Calculated properties

[r2SCAN ΔSCF on r2SCAN+rVV10 geometries] (101)-oriented α-cristobalite SiO₂ with a single-silanol surface concentration of 4.9 × 10¹⁴ cm⁻², C atom (in C13H17HfO4; bonded to H, O and 2 C) of the adsorbed product of the step O-Hf(MeCp)2(OMe)* + O3 → O-Hf(MeCp)(OMe)(MeCpO3)* (earlier: Hf(MeCp)2Me(OMe) binds at O-H and loses Me as CH4), areal coverage of 0.61 per square nanometer (remark: not checked against measurements; the product may have lower forms): core-level C 1s binding-energy shift (relative to C bonded to H, 2 C and Hf in gaseous Hf(MeCp)2Me(OMe), a mean over 4 such atoms) = 2.03 eV, initial-state part of the C 1s shift (relative to C bonded to H, 2 C and Hf in gaseous Hf(MeCp)2Me(OMe), a mean over 4 such atoms) = 2.34 eV, final-state (screening) part of the C 1s shift (relative to C bonded to H, 2 C and Hf in gaseous Hf(MeCp)2Me(OMe), a mean over 4 such atoms) = -0.31 eV
[PBEsol ΔSCF on r2SCAN+rVV10 geometries] a-HfO₂ with OH coverage of 6.7 nm⁻², C atom (bonded to 3 H and N; one of 6 alike) of intact adsorbed Al(NMe2)3, areal coverage of 0.84 per square nanometer (remark: not checked against measurements; one small patch, and a learned potential made the glass; at best metastable, as a reacted form is lower): C 1s core-level shift (CLS) with respect to carbon bonded to 3 H and one N in the free tris(dimethylamido)aluminium molecule = -1.15 eV